a-InGaO (In:Ga = 1:2), O atom (bonded to 3 In and 1 Ga; 2.80 Å from the defect) at an O vacancy (charge 0; the missing O was bonded to 2 Ga; nearest metals Ga at 1.6 Å, Ga at 1.7 Å, Ga at 2.6 Å, In at 3.3 Å and In at 3.5 Å) by HSE06 on r²SCAN geometries (remark: such values missed their lab check; a learned potential made the glass) => quadrupole coupling C_Q of ¹⁷O 3.39 MHz